compound & space group & method & average bond length from Mg to its 6 closest atoms [Å] & average bond length from Be to its 6 closest atoms [Å] \\
\hline
MgBe$_5$B$_4$O$_{12}$ & P2/m, #10 & GGA-PBEsol & 2.029 & 1.920 \\